Calculated properties

* gaseous i-Si4H10⁻, doublet, anion of: isotetrasilane: ωB97X-D3(BJ) lowest Hirshfeld spin population on one silyl ligand 0.05, highest Hirshfeld spin population on one silyl ligand 0.30